GGA-PBEsol gives TiMnGa₂ (Cmmm) ((001) in-plane biaxial strain of +1.5%) a largest Ga–ligand distance in the first coordination shell of 2.795 Å and an out-of-plane strain ε_⊥ for the (001) orientation of -1.417 %. HSE gives AlB5P6 (Amm2) (at 6 GPa) a calculated electronic band gap of 0.00 eV. LAK gives SnGeO₄ (Pmn2₁) ((010) in-plane biaxial strain of +2%) an electron effective mass of 0.20 m_0. PET-OMat-S (machine-learned potential) predicts that Hf₃Ni₄ (R3̄) has a C44 of 40.02 GPa. SevenNet-l3i5 (machine-learned potential) gives MnFeNi₂ (Pmmm) ((001) in-plane biaxial strain of -2.4%) an atomic volume of 11.0 Å³ per atom. PBE+D3 gives Al₄TeSeS₂ (P3m1) (P3m1-ordered, unlike-pair fraction 12%) (remark: doubtful: it includes the strain energy of another functional's geometry) a ΔH_f of -0.71 eV/atom. DFT-LDA predicts that PtAgPb (Imma) has a ρ of 14.74 g/cm3, a length of lattice vector a of 5.532 Å and a mean distance between the silver site and the 12 closest atoms of 2.971 Å. PBE+D3(BJ) predicts that PbSiN₂ (P3m1) has a hole effective mass (harmonic mean over directions) of 0.435 m_0.